Computed values

| Formula | Space group | Functional | Stiffness matrix element C44 [GPa] | Poisson's ratio ν$_{H}$ in the Hill approximation | Aggregate compressional wave velocity V$_{P}$ [km/s] | Transverse sound velocity v$_{t}$ of the polycrystalline aggregate [km/s] | Elastic-constant Debye temperature T$_{D}$ [K] |
|---|---|---|---|---|---|---|---|
| Sr$_{2}$PdAg | P4/mmm, no. 123 | PET-OMAD-S (machine-learned potential) | 19.32 | 0.288 | 3.244 | 1.770 | 197.6 |